Calculated properties

* InPO4·H2O (P-1), conduction-band electrons: HSE06 with spin–orbit coupling 600 K Seebeck coefficient when doped to 1e+18 carriers per cubic centimeter -485 μV K⁻¹, 600 K Seebeck coefficient when doped to 1e+19 carriers per cubic centimeter -290 μV K⁻¹, 600 K Seebeck coefficient when doped to 1e+20 carriers per cubic centimeter -118 μV K⁻¹
* AlNOZn (Pca2_1), temp. 600 K: r2SCAN lattice thermal conductivity along the a axis 12 W/m-K, lattice thermal conductivity along [010] 10 W/m-K, lattice thermal conductivity along [001] 14 W/m-K